{"compound": "zirconium diselenide (ZrSe2)", "space_group": "R-3m", "system": "at 600 kelvin", "method": "r²SCAN+rVV10", "wavenumber below which modes carry 50% of the heat in a polycrystal with 100 nm grains [cm⁻¹]": 58, "wavenumber below which modes carry 90% of the heat in a polycrystal with 100 nm grains [cm⁻¹]": 136}